Computed values

H-Si(110) surface with each top Si atom singly terminated, etch step (*Si)(*SiH)2SiH + H2O2(g) → (*Si)(*SiH)SiH(OH) + *SiH(OH) (H2O2 breaking the Si-Si chain bond), 1.25 nm² cell by RPBE//r2SCAN+rVV10 (remark: not checked against measurements) => reaction energy (from the separated reactants to the product) -2.99 eV
hydroxylated α-quartz SiO2(0001) with 9.7 geminal Si–OH per nm², band of the Si-O stretch of OH bonded to Hf and Si (one mode per cell) at the reacting site after the step O-H* + HfCl4 → O-HfCl3* + HCl, 1.4 nm² cell by DFT (PBEsol) (remark: not checked against measurements; the product may have lower forms; less sure, as it couples to atoms that were held; rough, from few k-points) => infrared intensity (per cell, summed over both in-plane directions) 170 km/mol
amorphous mixed oxide of indium, gallium and zinc in the atomic proportions 4:1:1, In atom (bonded to 5 O; 3.36 Å from the defect) at an O vacancy holding two H (charge 0; as two H on metals; the missing O was bonded to 4 In; nearest metals In at 2.1 Å, In at 2.2 Å, In at 2.3 Å, In at 2.4 Å and Ga at 3.2 Å) by LAK on r2SCAN geometries (remark: such values missed their lab check, which had only other elements; a learned potential made the glass) => quadrupole coupling C_Q of ¹¹⁵In 286 MHz
interstitial H near the interface of nitrided SiO2 on Si(110), 0.5 Å into the amorphous SiO2 from interface 1, bonded to 1 N at charge +1, bonded to 1 Si at charge -1 by DFT (r2SCAN) (remark: one site in one model; a metastable level in HSE06; the H stays a proton, with its electrons on the stack's own atoms; the same calculation in HSE06 missed its lab check) => transition level above valence band of Si (0/-1) 0.70 eV
polar orthorhombic (Pca21) HfO2 with N on 3.12% of the anion sites and compensating vacancies on 1.56% of the O sites, (001) film at -2% biaxial strain, Hf32O61N2 cell, uniform polarization reversal with oxygen crossing the cation planes, through Pbcm by DFT (PBEsol) (remark: not checked against measurements) => switching barrier 154.9 meV per formula unit, energy of the reversed state relative to the start, with the dopants left in place 21.1 meV per formula unit, spontaneous polarization (half the charge switched along c) 66.4 μC/cm²
clean GaN(10-10) slab, surface Ga atom (bonded to 3 N, and to C of the adsorbate; 0.1 Å above the adsorbate-free surface's top heavy atom) beside intact adsorbed Pt(MeCp)Me3, coverage 1.01 per nm² by HSE06 ΔSCF on r2SCAN+rVV10 geometries (remark: its lab check passed, but had no case like this; partly dissociated, with a bond stretched by over 18%; at best metastable, as a reacted form is lower) => core-level Ga 2p3/2 binding-energy shift (relative to the substrate's own line) -0.19 eV
ferroelectric LiNbO3 (R3c), Ir on Nb's site by r2SCAN with HSE06 band edges (remark: spin-orbit coupling matters here, and is left out; less sure for a partly filled d or f shell; a charge may not be stable; the host's gap is unsure) => transition level above valence band (+4/+3) 1.00 eV, transition level below conduction band (+4/+3) 4.03 eV, transition level above valence band (+3/+2) 1.12 eV, transition level below conduction band (+3/+2) 3.91 eV, transition level above valence band (+2/+1) 1.34 eV, transition level below conduction band (+2/+1) 3.69 eV
β-Ga2O3 (C2/m), gallium-site molybdenum (Mo_Ga), charge +2, spin 1/2, on the Ga site with 6 O at a mean 2.00 Å, about Cs symmetry, nucleus: Ga with 4 O at 1.81 to 1.89 Å, 3.37 Å from the atom with the most spin, mean of 2 alike by r2SCAN on HSE06 geometries (remark: the isotropic part lacks core polarization; in a test radical the isotropic part was over 25% off the all-electron value) => isotropic ⁶⁹Ga hyperfine coupling a 85.9 MHz, axial ⁶⁹Ga hyperfine coupling b (A∥ = a + 2b) 3.98 MHz
the first transition state in the aqueous cleavage of the Si-N bond of SiF3-N(SiH3)2 (a cluster model of silicon nitride) by water, 2 further explicit waters, in pure water, associative path; at this point: Si-O forms by ωB97M-V/SMD//B3LYP-D4 => Si-N Wiberg bond order (bond to the leaving group) 0.82, intrinsic atomic orbital charge on the central Si 2.03 e, intrinsic atomic orbital charge on the leaving N -1.35 e, Si-O Wiberg bond order (forming bond) 0.12
vapor-phase GeH2 insertion into a bond of SiF4 producing GeH2FSiF3 by CCSD(T)//ωB97X-D3(BJ) (remark: the same calculation in ωB97M-V missed its lab check on activation energies; its basis overbinds saddles with such heavy atoms, so the barrier is probably too low) => activation enthalpy at 298 K (from separated reactants, singlet path) 53.7 kJ/mol
cleavage of the Ga–O bond in the Ga(OH)2(H2O)–OZn(OH)(H2O)2 cluster (a model of In, Ga, Zn or Sn oxide, e.g. IGZO or ITO) by aqueous HCl, 3 further explicit waters, etchant at 1 mol/L, its parts already together, an alternative to the lowest path found, a path on which the metal first binds the new group by LC-ωPBE-D3(BJ)/SMD//B3LYP-D4 (remark: this method missed its lab check; the metal has fewer neighbors than in many solids, so may react far more easily than its film; the metal may hold too few waters; ωB97M-V's barriers on metals are below measured ones; forms with a further bridge, which can be much lower, were left out) => Gibbs energy barrier at 25 °C (largest rise from the reactants or any minimum reached first) 53.0 kJ/mol
Ge-I, complex of a substitutional aluminum dopant and a substitutional nitrogen dopant (Al_Ge–N_Ge), at the measured lattice, charge -1, spin 1/2, about Cs symmetry, nucleus: Ge with 3 Ge at 2.45 to 2.46 Å, with the most spin by hybrid DFT (HSE06) (remark: this charge is never the stable one; the isotropic part lacks core polarization) => isotropic ⁷³Ge hyperfine coupling a -200 MHz, axial ⁷³Ge hyperfine coupling b (A∥ = a + 2b) -19.5 MHz
α-AlF3 (11-20) surface, ligand transfer F* + SiCl4 → Cl* + SiFCl3, which hands Cl to a top Al atom (originally bonded to 5 F), 1.39 nm² cell by ωB97M-V//r2SCAN+rVV10 (remark: not checked against measurements) => adsorption energy before reaction (negative if bound) -0.76 eV, reaction energy (from the separated reactants to the separated products) -0.28 eV, reaction energy (from the separated reactants to the adsorbed products, before desorption) -0.85 eV, desorption energy of the gaseous product 0.57 eV
(0001) face of beta-Si3N4 bearing 6.0 NH2 and 6.0 NH species per square nanometre, N atom (in C2H10N3Si; bonded to 2 H and N) of the adsorbed product of the step N-SiH(NMe2)2* + N2H4 → N-SiH(NMe2)(NHNH2)* + HNMe2 (earlier: SiH(NMe2)3 binds at N-H and loses NMe2 as HNMe2), coverage 0.67 per nm² by r2SCAN ΔSCF on r2SCAN+rVV10 geometries (remark: not checked against measurements; the product may have lower forms) => core-level N 1s binding-energy shift (relative to N bonded to 2 H and N in gaseous N2H4) -2.17 eV, initial-state part of the N 1s shift (relative to N bonded to 2 H and N in gaseous N2H4) -0.45 eV, final-state (screening) part of the N 1s shift (relative to N bonded to 2 H and N in gaseous N2H4) -1.72 eV
an O vacancy near the interface of orthorhombic Hf0.5Zr0.5O2(100) on amorphous Al2O3, 5.8 Å into the orthorhombic Hf0.5Zr0.5O2 from interface 2, at a site bonded to 2 Hf + 1 Zr, Fermi level at the VBM of orthorhombic Hf0.5Zr0.5O2, against O2 molecules by HISS (remark: one site in one model; not checked against measurements) => formation energy (charge +2) -2.20 eV, formation energy (charge +1) 2.13 eV, formation energy (charge 0) 6.91 eV
NbSi2 (P6222), chromium diffusion via vacancies, on Nb's site, paired with a vacancy of Nb by optB86b-vdW on r2SCAN geometries (remark: not checked against measurements; an upper bound; activation energies built on it missed their lab check) => migration barrier (along [010]) 4.76 eV, upper bound on the migration barrier (in all three dimensions) 4.88 eV, top of the highest hop in which the guest moves (above the lowest guest-vacancy pair) 4.76 eV
Mo at the fcc Cu Σ27(115)[1-10] symmetric tilt grain boundary, one solute atom per 1.00 nm² by DFT (PBEsol) (remark: the same calculation in r2SCAN missed its lab check) => segregation energy from a substitutional site in bulk Cu (negative if bound) (most stable site) -0.45 eV
homogeneous gas-phase ligand exchange Ti(CH3CH(CH3)O)4 + SiH2Cl2 → Ti(CH3CH(CH3)O)3Cl + SiH2ClOCH(CH3)2 by transition-state theory with Eckart tunneling on ωB97M-V//ωB97X-D3(BJ) (remark: not checked against measurements; overstated, as the saddle lies below the reactants) => log10 of the rate constant in cm³ molecule⁻¹ s⁻¹ (100 °C, high-pressure limit) -16.8, log10 of the rate constant in cm³ molecule⁻¹ s⁻¹ (200 °C, high-pressure limit) -16.7, log10 of the rate constant in cm³ molecule⁻¹ s⁻¹ (300 °C, high-pressure limit) -16.6, log10 of the rate constant in cm³ molecule⁻¹ s⁻¹ (400 °C, high-pressure limit) -16.5
one N2 molecule on free-standing pristine monolayer InSe, in its physisorption well by HSE06-D3(BJ) on r2SCAN+rVV10 geometries => calculated gap between the filled and empty levels at Γ (in a periodic sheet of 64 atoms) 2.51 eV
V_S–H complex near the a-SiO2/1L-MoS2 interface, 1.5 Å into the monolayer MoS2 from interface 1 by HSE06+D3(BJ) (remark: one site in one model; one charge is only metastable; this method missed its lab check) => transition level above valence band of monolayer MoS2 (-1/-2) 2.49 eV
bare, unpassivated (001) surface of the monoclinic polymorph of HfO2, In atom (bonded to 3 C, and to O of the surface) of intact adsorbed InMe3, coverage 0.95 per nm² by PBEsol ΔSCF on r2SCAN+rVV10 geometries (remark: not checked against measurements; the surface is metastable, as it has a lower form) => core-level In 3d5/2 binding-energy shift (relative to In bonded to 3 C in gaseous InMe3) -0.38 eV
H adsorbed on clean Au(100), coverage 17.8 nm⁻², 1.34 nm² cell by r2SCAN+rVV10 (remark: a rebuilt layer, which a real surface needn't reach; from a provisional projection) => mean H-Au ICOHP (added H bonded to 2 Au) -2.07 eV, mean H-Au bond order ICOBI (added H bonded to 2 Au) 0.27
gaseous Y(EtCp), name: (ethylcyclopentadienyl)yttrium by G0W0@ωB97X-D3(BJ)//ωB97X-D3(BJ) (remark: not checked against measurements; a ground state's spin is unsure) => binding energy of occupied level 13 (counted from the highest, with levels of like energy grouped) 17.8 eV, binding energy of occupied level 14 (counted from the highest, with levels of like energy grouped) 18.2 eV, binding energy of occupied level 15 (counted from the highest, with levels of like energy grouped) 20.5 eV, binding energy of occupied level 16 (counted from the highest, with levels of like energy grouped) 22.5 eV, binding energy of occupied level 17 (counted from the highest, with levels of like energy grouped) 24.8 eV, binding energy of occupied level 18 (counted from the highest, with levels of like energy grouped) 27.0 eV
reaction Ti(HN(CH3)2)CpN* → TiCpN* + HN(CH3)2* on N/Ti-terminated TiN(100) by rev-vdW-DF2 (remark: this method puts whole depositions too far uphill) => reaction energy (each species adsorbed separately) 0.10 eV
alpha-Al2O3, platinum interstitial migration, path: the lowest for long-range travel, charge 0 by DFT (r2SCAN) (remark: depends on the cell's size; not checked against measurements) => migration barrier 1.21 eV
reaction SiCH3* + H* → CH4* + Si* on Si/Ti-terminated C54-TiSi2(131) (axes a < b < c) by harmonic transition-state theory on RPBE//rev-vdW-DF2 => log10 of the forward rate constant in s⁻¹ (200 °C, per site at unit coverages) -8.8, log10 of the forward rate constant in s⁻¹ (300 °C, per site at unit coverages) -4.9, log10 of the forward rate constant in s⁻¹ (400 °C, per site at unit coverages) -2.1, log10 of the backward rate constant in s⁻¹ (300 °C, per site at unit coverages) -7.0
amorphous gallium zinc oxide with an atomic Ga:Zn ratio of 5:1, O atom (bonded to 3 Ga; 2.77 Å from the defect) at an O vacancy (charge +2; the missing O was bonded to 3 Ga; nearest metals Ga at 2.6 Å, Ga at 2.7 Å, Ga at 2.8 Å, Ga at 3.0 Å and Ga at 3.4 Å) by DFT (r2SCAN) (remark: not checked against measurements; a learned potential made the glass; without the cell's charged background, about 0.2 eV higher per unit of positive charge; with the core hole its sign may differ) => initial-state O 1s binding-energy shift (relative to its element's mean in the defect-free film) -0.14 eV, initial-state O 1s binding-energy shift (relative to the same atom without the defect) 0.05 eV
the reaction CH3OH* → CH3O* + H* on Ir(211) precovered with 1.6 acac per nm², 1.82 nm² cell, acac: acetylacetonate by optB88-vdW//rev-vdW-DF2 (remark: the same calculation in rev-vdW-DF2 missed its lab check on clean surfaces' barriers; the layer has a lower arrangement that the search missed; the barrier may be too high, as the path starts above the reactants' lowest state; the search may have missed a lower arrangement of the layer) => activation barrier from the adsorbed reactant 0.90 eV, reverse activation barrier from the separately adsorbed products 1.38 eV
WC (P-6m2), WC-type structure, in hydrostatic tension by RPBE (remark: not checked against measurements; in r2SCAN an instability sets in before the peak) => ideal hydrostatic tensile strength (first peak of the true stress) 60.3 GPa, engineering mean linear strain at the peak stress 16 %
amorphous gallium zinc oxide with an atomic Ga:Zn ratio of 2:1, Ga atom (bonded to 4 O at 1.85 to 1.89 Å), defect-free, quenched sample 8 by DFT (r2SCAN) (remark: such values missed their lab check; a learned potential made the glass) => quadrupole coupling C_Q of ⁷¹Ga 13.7 MHz, field-gradient asymmetry η 0.39
MoSi2 (I4/mmm), cleavage fracture on a (001) plane decorated with S_Si substitutional defects, C11b structure, 2.44 S per nm² or 1 per 4 primitive cells of the plane, neutral cell, cut between atomic planes 1.33 Å apart, with Si outermost on both sides by DFT (r2SCAN) => traction (at a rigid opening of 2.2 Å) 4.05 GPa
Si0.5Ge0.5(100)-(2×1), with one H on each dimer atom, C atom (in C9H21O3Ti; bonded to H, O and 2 C; one of 3 alike) of the adsorbed product of the step Si-H* + Ti(OiPr)4 → Si-Ti(OiPr)3* + iPrOH, coverage 0.82 per nm² by HSE06 ΔSCF on r2SCAN+rVV10 geometries (remark: its lab check passed, but had no case like this; one random arrangement of the alloy; the product may have lower forms) => core-level C 1s binding energy (from the vacuum level of the adsorbate-free surface, calibrated to one measured line) 291.39 eV